First-principles data

Q: What does DD-PBE0 on HSE06 geometries give for tin on the hafnium site neighboring zirconium on the hafnium site in monoclinic HfO2 (-1 charge state, S = 1/2, symmetry close to C1) (remark: this charge is never the stable one)?
A: The spin population summed over all Hf atoms is 0.07 electrons, the spin population summed over all O atoms is 0.50 electrons, the spin population summed over all Sn atoms is 0.40 electrons and the spin population summed over all Zr atoms is 0.02 electrons.